Simulation summary

According to DFT-PBE, 3R-AgNiO2 in R-3m has a ΔEf of -0.6 eV/atom. At the DFT-r2SCAN level, Li₂MoAgB₄ in P-6m2 shows a ΔEf of -0.3 eV/atom. According to DFT-r2SCAN, CoNiSb₂ in P-3m1 has a ΔEf of -0.1 eV/atom. According to DFT-r2SCAN, Cs3BiBr6 in P42/m has a ΔEf of -1.6 eV/atom. According to DFT-PBEsol, AcNiSi₃ in I4mm has a ΔEf of -0.7 eV/atom. According to DFT-PBEsol, La₂Cd₃Sn in P3m1 has a ΔEf of -0.5 eV/atom. At the r2SCAN+rVV10 level, CsHgIBr₂ in Pmm2 shows a ΔEf of -1.1 eV/atom. According to DFT-r2SCAN, TbNi2P2 in I4/mmm has a ΔEf of -1.1 eV/atom. At the DFT-r2SCAN level, CaThCoH₅ in I4mm shows a ΔEf of -0.4 eV/atom. At the DFT-r2SCAN level, AlB2-type niobium diboride in P6/mmm shows a ΔEf of -0.8 eV/atom. When it is measured, the formation enthalpy is -60 kcal/mol (298 K). At the DFT-r2SCAN level, Zr₅AgSn₃ in P6₃/mcm shows a ΔEf of -0.6 eV/atom. According to DFT-r2SCAN, YCd₂ in P6/mmm has a ΔEf of -0.4 eV/atom. According to DFT-r2SCAN, LiAl(TeO₃)₂ in P3m1 has a ΔEf of -1.8 eV/atom. According to DFT-r2SCAN, Li₂NiSi in F-43m has a ΔEf of -0.3 eV/atom. According to DFT-HSE06, HfSnO₄ in Cmmm has a ΔEf of -2.6 eV/atom. According to HSE06+D3, ScSeBr in Pmmn has a ΔEf of -1.9 eV/atom. At the DFT-r2SCAN level, BaNiH₃ in Pm-3m shows a ΔEf of -0.4 eV/atom. According to DFT-r2SCAN, plumbous sulfate in P3₂21 has a ΔEf of -1.6 eV/atom. Measurements on PbSO4 (anglesite, Pnma) find a formation enthalpy of -1.5891 eV/atom (298 K). At the r2SCAN+rVV10 level, diindium sulfide in P-3m1 shows a ΔEf of -0.4 eV/atom. According to DFT-HSE06, AgCdI₃ in R-3 has a ΔEf of -0.6 eV/atom. At the DFT-r2SCAN level, YScTe₂ in R-3m shows a ΔEf of -1.4 eV/atom. At the DFT-r2SCAN level, SrCu2Ga in R-3m shows a ΔEf of -0.3 eV/atom. According to DFT-r2SCAN, 3R-Nb₂CS₂ has a ΔEf of -1.0 eV/atom. At the r2SCAN+rVV10 level, SrZrN2 in R-3m shows a ΔEf of -1.6 eV/atom.